We ran r2SCAN+rVV10 on orthorhombic Sr3AlP3 [Cmce, no. 64] and found that its electron effective mass for density of states calculations is 0.63 m_e, its CB effective density of states at 300 K is 1.3e+19 per cm³, its energy separation between the two lowest conduction bands is 0.37 eV, its mh* is 1.5 m_e, its valence-band density-of-states effective mass is 1.8 m_e and its VB effective density of states at 300 K is 6.1e+19 per cm³.